Within optB88-vdW on rev-vdW-DF2 geometries, an ordered monolayer of the phosphonic acid C8H19O3P (R-PO(OH)2 → RPO3H* + ½ H2, R = octyl) on bare ZrN(100) (remark: this kind of calculation missed its lab check) is found to have a packing density with the lowest energy per molecule among 3.18, 3.82 and 4.77 of 4.77 molecules/nm².

An ordered monolayer of the thiol C12H23F3S (R-SH → RS* + H*, R = 12,12,12-trifluorododecyl, H* on a surface anion) on bare m-ZrO₂(1̄11) surface was studied in BEEF-vdW on rev-vdW-DF2 geometries (remark: this kind of calculation missed its lab check; at one density or more, protons moved, so the layer isn't quite the equation's product), where its coverage Γ with the lowest energy per adsorbed molecule (2.25 or 4.51) equals 2.25 molecules/nm².

Within BEEF-vdW on rev-vdW-DF2 geometries, an ordered monolayer of the phosphonic acid C4H11O3P (R-PO(OH)2 → RPO3H* + ½ H2, R = butyl) on adsorbate-free TiC(100) (remark: this kind of calculation missed its lab check) is found to have a packing density with the lowest energy per molecule among 3.06, 3.57 and 4.29 of 3.06 molecules/nm².

An ordered monolayer of the alkyne C14H26 (R-C≡CH → RCC* + ½ H2, R = dodecyl) on adsorbate-free NiAl(110) was studied in optB88-vdW on rev-vdW-DF2 geometries (remark: this kind of calculation missed its lab check), where its coverage Γ with the lowest energy per adsorbed molecule (3.46 or 4.33) equals 4.33 molecules/nm².

Within optB88-vdW on rev-vdW-DF2 geometries, an ordered monolayer of the carboxylic acid C13H10O2 (R-COOH → RCOO* + ½ H2, R = biphenyl-4-yl) on bare (0001)-oriented cobalt surface (remark: this kind of calculation missed its lab check) is found to have a packing density with the lowest energy per molecule among 3.17, 3.81 and 4.76 of 4.76 molecules/nm².

An ordered monolayer of the alkyne C20H38 (R-C≡CH → RCC* + ½ H2, R = octadecyl) on bare (111)-oriented nickel surface was studied in r²SCAN+rVV10 on rev-vdW-DF2 geometries (remark: this kind of calculation missed its lab check), where its packing density with the lowest energy per molecule among 3.85, 4.81 and 5.5 equals 5.50 molecules/nm².

An ordered monolayer of the thiol C8H18S (R-SH → RS* + H*, R = octyl, H* on a surface anion) on bare α-Al2O3(1-102) was studied in r²SCAN+rVV10 on rev-vdW-DF2 geometries (remark: this kind of calculation missed its lab check), where its coverage Γ with the lowest energy per adsorbed molecule (2.74 or 4.11) equals 4.11 molecules/nm².

Within r²SCAN+rVV10 on rev-vdW-DF2 geometries, an ordered monolayer of the amine C8H19N (R-NH2 → RNH2*, R = octyl) on bare tetragonal SrTiO3(001), SrO-ended (remark: this kind of calculation missed its lab check) is found to have a coverage Γ with the lowest energy per adsorbed molecule (3.3 or 4.95) of 3.30 molecules/nm².

An ordered monolayer of the phosphonic acid C12H11O3P (R-PO(OH)2 → RPO3H* + ½ H2, R = biphenyl-4-yl) on bare Rh(111) was studied in optB88-vdW on rev-vdW-DF2 geometries (remark: this kind of calculation missed its lab check), where its packing density with the lowest energy per molecule among 3.22, 4.02 and 4.6 equals 4.02 molecules/nm².

Within optB88-vdW on rev-vdW-DF2 geometries, an ordered monolayer of the thiol C12H26S (R-SH → RS* + H*, R = dodecyl, H* on a surface anion) on clean β-Ga₂O₃(010) (remark: this kind of calculation missed its lab check; at one density or more, includes a rearrangement of the surface) is found to have a packing density with the lowest energy per molecule among 1.46, 2.91 and 4.37 of 1.46 molecules/nm².